* lithium orthoniobate (Pmn21), neutral antisite Li on the Nb sublattice, 32-atom supercell: r2SCAN0 computed HOMO-LUMO gap 4.392 eV, net spin magnetization integrated over the cell 4 μ_B, maximum site-projected spin moment 0.921 μ_B
* Hg3STe2 (C2): GGA-PBEsol E_form -0.12 eV/atom
* Co2IrW (Cmcm), (001) surface plane, 8.3 Å thick film: HSE (remark: doubtful) work function φ 4.92 eV
* AgLaMgCa (P4mm), (110) surface plane, 10.6 Å thick film: r²SCAN mean NN distance 3.168 Å, slab thickness between the outermost nuclei 8.259 Å, closest atom–atom distance 3.058 Å
* zircon-type lutetium orthovanadate (I41/amd), P-on-O substitution, 4.17% P substitution: DD-r2SCANH computed max. energy gap near EF 2.465 eV, computed HOMO-LUMO gap 2.465 eV, net spin magnetization integrated over the cell 1 μ_B, maximum site-projected spin moment 0.388 μ_B; vs experiment: undoped LuVO4 (I41/amd): band gap 3.8 eV (single crystal)
* GaIrFe (P-62m): GGA-PBEsol net spin moment 0.99 Bohr magnetons per atom
* Ga2AgPt2 (P4/mbm), neutral antisite Pt on the Ag sublattice, supercell size: 30 atoms, reference: pure elements: r²SCAN formation energy E_f -0.04 eV
* Ga3Ag4MgSr2 (P-4m2), neutral antisite Mg on the Ag sublattice (site 1 of 3), 30-atom supercell: r2SCAN-L electronic density of states near the Fermi level (within about 0.4 eV) 0.517 states/eV per atom
* Co3IrRu (Imm2), (010) surface plane, 3.5 Å thick film: SevenNet-0 (machine-learned potential) surface energy 2.05 J m⁻²
* MoPd2 (Immm): r²SCAN V/N 14.9 A^3/atom
* Ag2Au3 (P4/m), (110) surface plane, 4.5 Å thick film: DFT-LDA electronic density of states near the Fermi level (within about 0.2 eV) 0.227 states/eV per atom
* NiPt5Fe6 (Immm): PET-OMat-S (machine-learned potential) GH 84.69 GPa, E_Hill 220.0 GPa, Hill-averaged Poisson ratio 0.299, longitudinal sound speed in the polycrystalline material 4.596 km s⁻¹, transverse sound velocity vt of the polycrystalline aggregate 2.462 km s⁻¹, θD from elastic constants 343.3 K